Computed values

1. c-boron nitride, Cr at the B position (Cr_B), charge -2, spin 5/2, about Td symmetry, nucleus: B with 4 N at 1.55 to 1.57 Å, 3.61 Å from the atom with the most spin, mean of 6 alike: DFT-HSE06 e²qQ/h for ¹¹B -0.26 MHz, quadrupole asymmetry parameter 0.63, ∫(ρ↑ − ρ↓) dV over the atom's Voronoi cell 0.004 electrons, p-projected spin magnetization within the atom's PAW sphere 0.001 electrons